Calculated properties

Formula, Case, Theory, Remark, ¹⁷O NMR quadrupolar coupling parameter C_Q [MHz], Quadrupolar asymmetry parameter η_Q
amorphous InGaZnO4 (cooled at 3 K/ps), "O atom (neighbours Ga at 1.96 Å (which has 5 O), Zn at 2.00 Å (4 O), In at 2.08 Å (4 O); 2.62 Å from the defect) at an O vacancy holding one H (charge +1; as H on metal; the missing O was bonded to 1 Ga and 2 Zn; nearest metals Ga at 1.5 Å, Zn at 2.0 Å, Zn at 2.6 Å, Ga at 2.9 Å and Ga at 2.9 Å)", r²SCAN, "such values missed their lab check; a learned potential made the glass; includes a lasting rearrangement of the glass; the sign means little, as η is near 1", 4.48, 0.94